{"compound": "methylated amorphous SiO2 (a model of SiOCH), with 2.8 Si-CH3 and 1.4 OH per nm²", "system": "tricarbonyl(1,3-cyclohexadiene)ruthenium adsorbed on a full inhibitor layer of bis(dimethylamino)dimethylsilane (bound by SiMe2(NMe2)2 + H* → SiC4H12N* + C2H7N; 0.7 per nm²), 1.45 nm² cell, gas at 10 Pa", "method": "transition-state theory on optB88-vdW//r²SCAN+rVV10", "remark": "not checked against measurements; one patch of a glass that a learned potential made; the slab may have a lower form; with estimated vibrations", "log10 of the equilibrium fractional coverage by the intact molecule at 250 °C, ignoring reactions": -7.0}